Calculations on a neutral titanium-site vacancy (site 3 of 3) in Ti₄Ni₂P₃ in #38 (36-atom cell) with r2SCAN yield a N(E) within ~0.4 eV of E_F of 0.594 states/eV per atom.

With PBEsol, we obtain for Sr₃Mg₃Ga₈ in #12 a N(E) within ~0.4 eV of E_F of 0.314 states/eV per atom.

Calculations on bromine at the boron position (3-fold site) in Ti₃B₄ in #71 (25% Br) with OFR2 yield a N(E) within ~0.4 eV of E_F of 0.381 states/eV per atom.

Calculations on lead at the gallium position (site 2 of 3) in La₂IrPt₃Ga₄ in #21 (1 in 12) with HSE06 yield a N(E) within ~0.4 eV of E_F of 0.433 states/eV per atom.

Calculations on Pt₂Zn₃Sn₂ in #194 with r2SCAN yield a N(E) within ~0.4 eV of E_F of 0.260 states/eV per atom.

With BEEF-vdW, we obtain for Zr₂CrZn in #123 a N(E) within ~0.4 eV of E_F of 1.153 states/eV per atom.

Calculations on lutetium at the zirconium position in HfZrTi₂Si₈ in #25 (1 in 4) with HSE06 yield a N(E) within ~0.4 eV of E_F of 0.192 states/eV per atom.

With PBEsol, we obtain for silicon at the arsenic position (site 1 of 2) in Ca₈As₅P in #82 (1 in 10) a N(E) within ~0.4 eV of E_F of 0.507 states/eV per atom.

With HSE06, we obtain for Ru4Ag2CuNi5 in Cm a N(E) within ~0.4 eV of E_F of 0.351 states/eV per atom, a spin polarization near the Fermi level of -31.82 % and a largest single-site spin moment (m_max) of 1.938 Bohr magnetons.

With PBEsol, we obtain for Y₆RuIn₂ in #157 a N(E) within ~0.4 eV of E_F of 1.216 states/eV per atom.

Calculations on a neutral zirconium-site vacancy in ZrTiCu₂Si₄ in #99 (32-atom cell) with PBEsol yield a N(E) within ~0.4 eV of E_F of 0.421 states/eV per atom.

With LDA, we obtain for a neutral magnesium-on-indium antisite in MgCu₂In in #194 (32-atom cell) a N(E) within ~0.4 eV of E_F of 0.301 states/eV per atom.